Calculated properties

Formula & Symmetry & System & Functional & Remark & Result \\
\hline
trigonal ordered In0.25Ga0.75P0.5Sb0.5 & P3m1, #156 & +3% biaxial strain in the (0001) plane, other dimensions held & hybrid DFT (HSE06) & - & DOS near EF (about ±0.2 eV) 0.025 states/eV per atom; elastic strain energy 21.02 meV per atom; mean in-plane stress σ∥ (positive = tensile) 4.042 GPa \\
orthorhombic La2Cu2Sn & Immm, #71 & - & r²SCAN+rVV10+SOC & - & DOS near EF (about ±0.2 eV) 0.694 states/eV per atom \\
Ba2CaTaS6 & C2/m & - & DFT (r2SCAN) & - & DOS near EF (about ±0.2 eV) 0.830 states/eV per atom \\
triclinic Ti5Ta & P-1, #2 & - & optB88-vdW & - & DOS near EF (about ±0.2 eV) 1.572 states/eV per atom \\
orthorhombic HfTaV & Imma, #74 & - & r²SCAN+SOC & - & DOS near EF (about ±0.2 eV) 1.977 states/eV per atom \\
tetragonal CaPtLi2 & P4/mmm, #123 & on the lattice of CaPtAu2 & WC & - & DOS near EF (about ±0.2 eV) 0.342 states/eV per atom \\
tetragonal NbAu4 & I4/m, #87 & -2.4% uniaxial strain along [001], other dimensions held & vdW-DF-cx & - & DOS near EF (about ±0.2 eV) 0.982 states/eV per atom; elastic strain energy 7.454 meV per atom; uniaxial stress (tension positive) -5.564 GPa \\
tetragonal ordered NiS0.5Te0.5 & P-4m2, #115 & on the lattice of Cu2STe & DFT (r2SCAN) & - & DOS near EF (about ±0.2 eV) 1.180 states/eV per atom; average Fermi velocity 3.493 10⁵ m/s \\
tetragonal AlRh & I41/amd, #141 & - & hybrid DFT (HSE06) & - & DOS near EF (about ±0.2 eV) 0.666 states/eV per atom; average Fermi velocity 4.902 10⁵ m/s \\
monoclinic Ru3Rh2Al5 & P2/m, #10 & - & r²SCAN+rVV10 & - & DOS near EF (about ±0.2 eV) 0.512 states/eV per atom \\
trigonal NbTiPtSe6 & P3m1, #156 & - & optB88-vdW & - & DOS near EF (about ±0.2 eV) 0.397 states/eV per atom \\
Sr2Ag & Pnnm & - & hybrid DFT (HSE06) & doubtful: the k-mesh, or the interpolation on it, may be too coarse & DOS near EF (about ±0.2 eV) 0.640 states/eV per atom \\
tetragonal ZrRuAg2 & I4/mmm, #139 & - & DFT (r2SCAN) & - & DOS near EF (about ±0.2 eV) 0.374 states/eV per atom; average Fermi velocity 3.993 10⁵ m/s; directionally averaged bare plasma frequency 3.444 eV; unscreened plasma energy in the basal plane 3.047 eV; unscreened plasma frequency along c 4.124 eV; ρ0λ averaged over transport directions 21.60 10⁻¹⁶ Ω m² \\
tetragonal Ca2RhAuN & P4/mmm, #123 & - & r²SCAN+D3(BJ)-ATM & - & DOS near EF (about ±0.2 eV) 0.367 states/eV per atom \\
orthorhombic Hf2Ti2CN3 & Cmmm, #65 & - & r²SCAN+SOC & - & DOS near EF (about ±0.2 eV) 0.336 states/eV per atom \\
rhombohedral Ta2Cr3Mn & R-3m, #166 & on the lattice of Ta2V3Mn & SOGGA & - & DOS near EF (about ±0.2 eV) 1.574 states/eV per atom \\